First-principles data

With PET-OMat-S (machine-learned potential), we obtain for AlWNbTi (110) in P4mm (d_slab = 9.2 Å) a surface energy of 2.2 J/m2.